Calculated properties

| formula | space group | functional | remark | volume [Å³/atom] |
|---|---|---|---|---|
| SnGe3Pb3C3 | R3m | r2SCAN+rVV10 | - | 19.7 |
| MgCd3Ti4N8 | P1 | r2SCAN | - | 13.6 |
| CdHgTe$_{4}$Zn$_{2}$ | I$\bar{4}$2m | Stillinger-Weber (force field) | - | 31.0 |
| FeNi$_{4}$Zr | F$\bar{4}$3m | PBEsol | - | 12.2 |
| Ca$_{2}$HfO$_{6}$Pb | P2$_{1}$/c | HSE06 | - | 13.1 |
| SrTeH2F4 | P-1 | SevenNet-0 (machine-learned potential) | doubtful | 22.8 |
| Cl$_{3}$Hg$_{8}$IN$_{4}$ | P$\bar{3}$m1 | PBEsol | - | 26.5 |
| Ca$_{2}$LiS$_{6}$Y$_{3}$ | C2/m | r2SCAN+SOC | - | 21.5 |